We ran LC-ωPBE-D3(BJ)/SMD//B3LYP-D4 on the aqueous cleavage of the Si-O bond of Si(OH)2-O in the ring Si(OH)2O(Si(OH)2O)3 (a cluster model of SiO2) by HF2⁻ (associative pathway, 3 additional explicit waters, etchant concentration 1 mol/L) (remark: this method missed its lab check) and found that its Gibbs free energy of activation ΔG‡ at 25 °C for the greatest climb from the reactants or any previously reached minimum is 52.2 kJ/mol and its log10 of the per-bond transition state theory rate in s⁻¹ at 25 °C in 1 M etchant is 3.6. We ran r2SCAN + Boltzmann transport with a constant mean free path on L21 AlNbNi2 (structure optimized with r2SCAN) (remark: this method missed its lab check; the lattice has imaginary phonons at 295 K in one or more functionals) and found that its weak-field ordinary Hall coefficient at 295 K is 3.01 ×10⁻¹⁰ m³/C.